Crystal & Symmetry & System & Method & Remark & Result \\
\hline
gaseous AlH2(CH3O) & - & - & PBE0-D3(BJ) & - & μ 0.88 D; orbital energy of the HOMO, ε_HOMO -8.11 eV; calculated H-L gap 7.05 eV; vibrational zero-point energy 144.9 kJ mol⁻¹; standard entropy S° at 298 K 296 J/(mol K) \\
beta-Si₃N₄ & - & hydrogen–hydrogen defect pair (Hᵢ–Hᵢ), most stable geometry for each charge state & hybrid DFT (HSE06) & the pair may not be bound; not checked against measurements & thermodynamic transition level ε(+2/0) relative to the valence band maximum at a hydrostatic volumetric strain of -1.5% 1.343 eV; thermodynamic transition level ε(+2/0) relative to the valence band maximum at a hydrostatic volumetric strain of +1.5% 1.429 eV; Fermi level above EV at which the stable charge state changes between +2 and 0, with -2% biaxial strain in the (001) plane 1.297 eV; Fermi level above EV at which the stable charge state changes between +2 and 0, with +2% biaxial strain in the (001) plane 1.507 eV; ε(+2/0) − E_VBM for the lowest-energy orientation under [100] uniaxial stress at -1% strain 1.370 eV; ε(+2/0) − E_VBM for the lowest-energy orientation under [100] uniaxial stress at +1% strain 1.401 eV \\
CNH₂(a) → CNH(a) + H(a) on the Al-terminated (100) face of RuAl & - & - & r2SCAN+rVV10//rev-vdW-DF2 & not checked against measurements & ΔrE for separately adsorbed species -0.19 eV \\
β-ZrF₄(100) with one added ZrF₄ unit & - & reaction ZrCl2* + 2 F* → ZrF2Cl2(g) at the added Zr atom (originally bonded to 6 F), simulation cell with a 1.54 nm² cross-section parallel to the surface & ωB97M-V//r2SCAN+rVV10 & not checked against measurements & desorption energy of the etching product 1.89 eV \\
amorphous In-Ga oxide (In:Ga = 1:2) & - & O atom (bonded to 2 In and 2 Ga; 3.05 Å from the defect) at interstitial H (charge +1; as a hydroxyl; nearest metals Ga at 2.5 Å, Ga at 2.5 Å, Ga at 2.7 Å, Ga at 3.3 Å and Ga at 3.5 Å) & DFT (r2SCAN) & not checked against measurements; a learned potential made the glass; without the cell's charged background, about 0.2 eV higher per unit of positive charge; with the core hole its sign may differ & O 1s binding energy shift in the initial-state approximation, relative to the O mean in the pristine film 0.06 eV; defect-induced initial-state shift in the O 1s binding energy of the same atom 0.19 eV \\
gaseous SiH2(OMe2) & - & - & PBE0-D3(BJ) & - & molecular dipole moment 4.78 D; highest occupied molecular orbital eigenvalue, ε_HOMO -5.44 eV; calculated H-L gap 4.93 eV; zero-point correction 255.1 kJ mol⁻¹; standard entropy S° at 298 K 335 J/(mol K); harmonic wavenumber of the strongest infrared band 1970 1/cm \\
monoclinic HfO2 & P21/c & C on O's site next to Mg on Hf's site, charge +2, at a 3-fold site of O, C1 symmetry, local vibrational mode: the 2nd highest of 3, mainly a stretch of O-C & HSE06 at r2SCAN's lattice & its lab check passed, but had no case like this & harmonic wavenumber ν̃ 1192 1/cm \\
pristine W(110) & - & HfCl4 adsorbed on a full inhibitor layer of thiophene (bound by thiophene → C4H4S*; 2.7 per nm²), cell footprint 1.48 nm² & r2SCAN+rVV10 & - & shortest distance from the molecule's Hf to an inhibitor's S 2.88 Å; z(Hf, precursor) − z(top heavy atom, undisturbed layer) 1.8 Å; net Bader charge on the adsorbed molecule -0.16 e \\